Simulation summary

With DFT-LDA, we obtain for MnCrHf2 (space group No. 225) (-1% uniaxial strain along [111]) a density of states within about 0.2 eV of the Fermi level of 1.383 states/eV per atom, a mean Fermi velocity of 3.377 10⁵ m/s, a spin polarisation near the Fermi level of -44.05 %, a largest spin moment on one atom of 1.428 μB, an energy relative to the unstrained cell of 0.757 meV/atom and a uniaxial stress, positive in tension of -1.380 GPa.

Calculations on AlPd3Ag5 (space group No. 44) (-2.4% biaxial strain in the (010) plane) with OFR2 yield a density of states within about 0.2 eV of the Fermi level of 0.281 states/eV per atom.

Calculations on Mn5Fe (space group Cmmm) with DFT-LDA yield a density of states within about 0.2 eV of the Fermi level of 1.806 states/eV per atom, a spin polarisation near the Fermi level of -10.98 % and a largest spin moment on one atom of 3.396 μB.

Calculations on TaP (tantalum monophosphide) (space group No. 63) (+1% biaxial strain in the (001) plane) with DFT (r2SCAN) yield a density of states within about 0.2 eV of the Fermi level of 0.384 states/eV per atom, a mean Fermi velocity of 5.485 10⁵ m/s, an energy relative to the unstrained cell of 1.372 meV/atom and a mean in-plane stress, positive in tension of 1.454 GPa.

With DFT (PBEsol), we obtain for AlV2N (space group No. 194) a density of states within about 0.2 eV of the Fermi level of 0.670 states/eV per atom, a shear modulus (Hill average) of 137.9 GPa, a Young's modulus (Hill average) of 333.5 GPa, an elastic constant C11 of 356.7 GPa, an elastic constant C12 of 70.42 GPa and an elastic constant C13 of 128.2 GPa.

With DFT (r2SCAN), we obtain for Al4CoRu3La2 (space group No. 115) (on the lattice of La2Ru3CoGa4) a density of states within about 0.2 eV of the Fermi level of 0.446 states/eV per atom, a shear modulus (Hill average) of 29.64 GPa, a Young's modulus (Hill average) of 81.71 GPa, an elastic constant C11 of 171.0 GPa, an elastic constant C12 of 109.8 GPa and an elastic constant C13 of 75.21 GPa.

With hybrid DFT (HSE06), we obtain for SiAs (space group Pnnm) (at 8 GPa) a density of states within about 0.2 eV of the Fermi level of 0.115 states/eV per atom.

With DFT (r2SCAN), we obtain for Nb3ScC2P2 (space group No. 156) (-0.5% uniaxial strain along [1-100]) a density of states within about 0.2 eV of the Fermi level of 0.222 states/eV per atom, an energy relative to the unstrained cell of 0.311 meV/atom and a uniaxial stress, positive in tension of -1.440 GPa.